tetragonal thallium monoselenide | r²SCAN+rVV10 | net magnetic moment μ: 0.00 μB per atom
YMnCo4 (F-43m) | r²SCAN | volumetric mass density: 7.53 g/cc | E_compound − E_competing phases: 32 meV/atom | E_coh: 4.48 eV per atom | density of states at the Fermi energy: 1.10 per eV per atom
Ca3YO4 (I4/mmm) | r²SCAN | energy width ΔE of the transparent range above the lowest plasmon resonance: 3.33 eV | spectral bandwidth of optical hyperbolicity: 0.00 eV | chroma C*: 105 | perceptual lightness L*: 67 | a* value: 34 | CIE 1976 colour parameter b*: 99
pyrochlore dysprosium stannate | HSE (remark: 4f levels left out) | calculated minimum vertical gap between the valence and conduction bands: 4.54 eV | calculated electronic band gap E_g with SOC included: 4.53 eV
manganic fluoride (MnF3) (R-3c) | r²SCAN | volumetric mass density: 3.44 g/cc | E_compound − E_competing phases: -82 meV/atom | E_coh: 4.31 eV per atom; vs measured: MnF3 (C2/c): cohesive energy 4.12 eV per atom (heats of formation); MnF3 (triclinic, distorted rhombohedral, P-1): density 3.66 g/cm³ (powder, X-ray diffraction)
Ca2SbI (R3m) | rev-vdW-DF2 | calculated bandgap energy: 1.19 eV
Ba2HfTe4 (Pbam) | r²SCAN+rVV10 | rigidity modulus: 19 GPa | Young's modulus of elasticity: 47 GPa
Ag2AuSn5P6 (P-3m1) | r²SCAN (remark: without scattering by electrons; metallic, and in good metals electrons carry most of the heat; the lattice part leaves out scattering by electrons, so may be too high) | r2SCAN-BTE κ_l ∥ a at 300 K: 0.99 W/(m K) | lattice thermal cond. κ_latt ∥ b (T = 300 K, r2SCAN, Boltzmann eq.): 0.99 W/(m K) | κ_ph ∥ c (300 K, BTE, r2SCAN): 0.70 W/(m K) | isotropic average of the lattice thermal conductivity tensor at 300 K without isotopic disorder (phonon Boltzmann equation, r2SCAN meta-GGA): 0.90 W/(m K) | r2SCAN Boltzmann-transport lattice thermal conductivity κ_l along the best-conducting direction at 300 K: 0.99 W/(m K)
LiAlP2S6 (P-31c) | r²SCAN+rVV10 | α_V/3 at 300 K (r2SCAN, full QHA): 17.5 ppm/°C | degree of cancellation of the positive thermal expansivity contribution by negative-γ phonon modes at T = 300 K (r2SCAN meta-GGA): 0.00 % | lowest principal thermal expansivity at 300 K from r²SCAN: 12.5 ppm/°C | r2SCAN linear thermal expansion coefficient (LTEC) along the direction of maximum expansion at 300 K: 21.9 ppm/°C
NaBi3 (P4/mmm) | r²SCAN | lowest plasma energy ħω_p over all polarisations: 4.90 eV | second-largest principal plasma energy ħω_p as a fraction of the largest: 1 | solar absorptivity of a planar surface: 12 % | daylight transmittance at a film thickness of 10 nm: 26 % | plasmonic figure of merit −ε′/ε″ at 633 nm: 2.15 | reflectivity R(λ = 633 nm): 91 %
Ca2Y3In3Te8 (R-3m) | r²SCAN | incompressibility: 35 GPa
CdGe4As2 (I41/amd) | r²SCAN | mean atomic volume: 24.4 Å³/atom